Simulation summary

When S on C's site in 4H-SiC (P63mc) (4H polytype, charge +1, spin 1/2, on the hexagonal site of C, about Cs symmetry) is calculated with PBEsol on HSE06 geometries, the total net spin on carbon atoms is 0.29 electrons, the total net spin on sulfur atoms is 0.02 electrons and the total net spin on silicon atoms is 0.69 electrons.